DFT results

When ZrTiSi2 (space group Pmc21) (+2% uniaxial strain along [001], other dimensions held) is calculated with LDA, the electronic DOS in a window of about ±0.2 eV centered on the Fermi energy is 0.326 states/eV per atom.

We ran TPSS on Co4PtGe (space group P-6m2) and found that its electronic DOS in a window of about ±0.2 eV centered on the Fermi energy is 1.156 states/eV per atom, its spin polarization near the Fermi level is -57.31 % and its maximum local spin moment is 1.721 μ_B.

We ran PBEsol on ZrPdSi₂ (space group Pmn2₁) (+1% axial strain in the [001] direction) and found that its electronic DOS in a window of about ±0.2 eV centered on the Fermi energy is 0.277 states/eV per atom, its strain energy per atom is 0.959 meV/atom and its tension-positive uniaxial stress is 1.978 GPa.

We ran PBE on In₃AgSn (space group Cm) and found that its electronic DOS in a window of about ±0.2 eV centered on the Fermi energy is 0.411 states/eV per atom.